Computed values

monoclinic Fe2 I6 Pb1 in C2/m | r2SCAN+rVV10 | lowest zone-center optical phonon frequency (negative if imaginary): 27.99 1/cm